Computed values

Compound	Symmetry	Theory	Remark	Enthalpy of formation [eV/atom]	measured
trigonal HfZrNbN₃	P3̄m1	DFT (PBEsol)	doubtful: it includes the strain energy of another functional's geometry	-1.78	-
monoclinic ordered NiSi₀.₂₅Ge₀.₇₅	Pm	DFT (LDA)	doubtful: it includes the strain energy of another functional's geometry	-0.41	-
monoclinic In₂AlN₂As	Pm	DFT (PBE)	doubtful: it includes the strain energy of another functional's geometry	-0.06	-
monoclinic Zn₂Ta₂O₇	C2/m	DFT (PBEsol)	doubtful: it includes the strain energy of another functional's geometry	-2.25	-
NbW2ReS8	Pmm2	r2SCAN+D3(BJ)	-	-0.93	-
Na2TaNbO6	P4/mmm	DFT (r2SCAN)	-	-2.79	-
tetragonal GaGeSbTe₄	I4̄m2	PET-OMat-S (machine-learned potential)	-	-0.02	-
WC-type HfN	-	DFT (LDA)	-	-1.78	HfN (B1, Fm-3m): formation enthalpy -88.2 kcal/mol, or -1.91 eV/atom (298 K)
trigonal In₂Ga₃AlSb₆	P3m1	DFT (r2SCAN)	-	-0.20	-
CsCl-type TiRh	-	vdW-DF-C09	-	-0.76	TiRh (phase not stated): formation enthalpy -143 kJ/mol (calorimetry at 1400 K, high-temperature mixing calorimetry)
theta-TaN	-	AM05	doubtful: it includes the strain energy of another functional's geometry	-1.45	TaN (phase not stated): formation enthalpy -252.3 kJ/mol (298 K)
AuInBr4	P3m1	DFT (LDA)	-	-0.57	-